Computed values

MACE-MPA-0 (machine-learned potential) predicts that orthorhombic TaNb₃S₈ (space group Cmmm, orthorhombic) (remark: without LO-TO splitting) has a highest optical phonon frequency at Γ of 372 cm-1.
WC gives orthorhombic MgMnSeTe (space group Pmm2, orthorhombic) an electron effective mass of 0.57 m_e.
vdW-DF-C09 predicts that InGaSe2Te (space group R3m) has a D(E) averaged from about 0.2 eV below to about 0.2 eV above EF of 0.245 states/eV per atom.
PBE predicts that HfZrNb2O8 (space group P2/m) has a formation enthalpy of -2.82 eV/atom.
PET-OMAD-S (machine-learned potential) gives anti-NiAs-type NbN a lowest optical phonon frequency at Γ (imaginary shown as negative) of 182.5 cm-1.
HSE03 gives a sheet of In2SeS (-2% biaxial strain in its plane) (remark: doubtful) an electron affinity χ of 4.23 eV.
PBEsol predicts that rhombohedral Sb₃GaAs₄ (space group R3m, rhombohedral) (on the lattice of In3GaAs4) has a calculated Eg of 0.00 eV.
HSEsol predicts that tetragonal Y₂O₃ (space group P4₂/mcm, tetragonal) (on the lattice of Bi2O3) has a calculated direct band gap of 1.710 eV. In the lab, unstrained Y2O3 (cubic, Ia-3) shows a band gap of 5.6 eV.
PBE gives orthorhombic Pb₂SSe (space group Pmm2, orthorhombic) (remark: doubtful) a hole conductivity effective mass (directional harmonic mean) of 0.130 m_e.
SevenNet-l3i5 (machine-learned potential) gives Pt2Pd4GeSi2 (space group Amm2) (+1.6% uniaxial strain along [001]) an elastic strain energy of 0.819 meV atom⁻¹ and a uniaxial stress σ (positive in tension) of 1.077 GPa.
PBEsol gives HfTa (space group Cmmm) an a of 3.351 Å, a b lattice parameter of 4.763 Å, a unit-cell parameter c of 4.809 Å, a crystallographic density Dx of 15.55 g/cm³ and an average nearest-neighbour interatomic distance of 2.912 Å.
r2SCAN predicts that hexagonal HfRhGe (space group P-62m, hexagonal) (at 2 GPa) has a D(E) averaged from about 0.2 eV below to about 0.2 eV above EF of 0.569 states/eV per atom.